DFT results

At the rev-vdW-DF2 level, the reaction Mo(N(CH3)2)4(g) + 8/3 AlH3(N(CH3)3)(g) → Mo(s) + 8/3 AlH2(N(CH3)2)(g) + 8/3 N(CH3)3(g) + HN(CH3)2(g) + 1/2 H2(g) + 1/6 N2(g) + 2/3 CH4(g) (remark: this method missed its lab check, putting depositions too far uphill) shows a reaction energy (electronic) of -0.65 eV, a thermodynamic driving force as ΔG of reaction at 200 °C, each gas at 1 bar of -3.57 eV, a thermodynamic driving force as ΔG of reaction at 300 °C, each gas at 1 bar of -4.15 eV and a thermodynamic driving force as ΔG of reaction at 400 °C, each gas at 1 bar of -4.72 eV.
According to r²SCAN+rVV10//rev-vdW-DF2, the reaction RuOF4(g) + (CH3)2NNH2(g) → Ru(s) + CF2O(g) + HCN(g) + 5/2 H2(g) + 1/2 N2(g) + 2 HF(g) (remark: this method missed its lab check, putting depositions too far uphill) has a reaction energy (electronic) of -1.04 eV, a thermodynamic driving force as ΔG of reaction at 200 °C, each gas at 1 bar of -4.95 eV, a thermodynamic driving force as ΔG of reaction at 300 °C, each gas at 1 bar of -5.62 eV and a thermodynamic driving force as ΔG of reaction at 400 °C, each gas at 1 bar of -6.30 eV.